First-principles data

AuAl (space group P2₁/m, No. 11) was studied in PET-MAD-S 1.6 (machine-learned potential) (remark: doubtful: it relaxed to a cell whose proportions differ from the given one's by over 8%), where its bulk modulus equals 111 GPa.

Within MACE-MPA-0 (machine-learned potential), Ti₂Ni₁₂Si₇ (space group P3̄, No. 147) is found to have a bulk modulus of 157 GPa.

Within DFT (PBEsol), CaNb₂In₄ (space group I4/mmm, No. 139) is found to have a bulk modulus of 94 GPa.

Within PET-OMat-S+D3(BJ) (machine-learned potential), Sr₃Mg₂Li₂As₄ (space group P3̄m1, No. 164) is found to have a bulk modulus of 47 GPa.

RbMnC₃N₃ (space group Fm3̄m, No. 225) was studied in SevenNet-0 (machine-learned potential), where its bulk modulus equals 59 GPa.

Within DFT (r2SCAN), Zr3TiC2Sn2 (space group P3m1) is found to have a bulk modulus of 137 GPa.

Within PET-MAD-S 1.6+D3(BJ) (machine-learned potential), ordered SrTe₀.₂₅Se₀.₇₅ (space group I4/mmm, No. 139) is found to have a bulk modulus of 43 GPa.

Within MACE-MPA-0 (machine-learned potential), HfTaFe₄ (space group P3̄m1, No. 164) is found to have a bulk modulus of 170 GPa.

Li₂PbCrO₄ (space group I4̄2m, No. 121) was studied in DFT (PBEsol) (remark: doubtful: the cell is unstable against strain in DFT), where its bulk modulus equals 88 GPa.

Within hybrid DFT (HSE06), LiHfIrSn (space group F4̄3m, No. 216) is found to have a bulk modulus of 162 GPa.

Cu₂Cr₃VS₈ (space group R3̄m, No. 166) was studied in DFT (PBEsol), where its bulk modulus equals 105 GPa.

Within AM05, copper (Cu) (space group Fm3̄m, No. 225) is found to have a bulk modulus of 176 GPa. Measurements on it find a bulk modulus of 140 GPa (293 K, soft).

Within MACE-MPA-0 (machine-learned potential), Ca4Au4Si3Ge (space group R3) is found to have a bulk modulus of 60 GPa.

MgTaPdAu (space group P4mm, No. 99) was studied in PET-OMat-S (machine-learned potential), where its bulk modulus equals 122 GPa.

Within DFT (PBEsol), RbNa5As2 (space group Immm) is found to have a bulk modulus of 15 GPa.

Within PET-OMat-S (machine-learned potential), Y2Hf3ZrRh6 (space group I4mm) is found to have a bulk modulus of 135 GPa.

Within PET-OMAD-S (machine-learned potential), Ge₃Se₂Te (space group P2/m, No. 10) is found to have a bulk modulus of 61 GPa.

cubic Laves phase NpOs₂ was studied in DFT (r2SCAN), where its bulk modulus equals 222 GPa.

Within rVV10, Mn₆GaGe (space group P4/mmm, No. 123) (remark: not the ground state) is found to have a bulk modulus of 172 GPa.

Within PET-MAD-S 1.6+D3(BJ) (machine-learned potential), HfTe₂I₂ (space group P1̄, No. 2) is found to have a bulk modulus of 20 GPa.

BaLa₅S₈ (space group I4̄, No. 82) was studied in hybrid DFT (HSE06), where its bulk modulus equals 72 GPa.

Within DFT (r2SCAN), La2Zn5Ga3 (space group P-4m2) is found to have a bulk modulus of 78 GPa.

Within DFT (PBEsol), Zr₃Pt₃Ge₂Si (space group P6̄2m, No. 189) is found to have a bulk modulus of 191 GPa.

Hf₄NbWN₆ (space group Amm2, No. 38) was studied in PET-OMat-S (machine-learned potential), where its bulk modulus equals 283 GPa.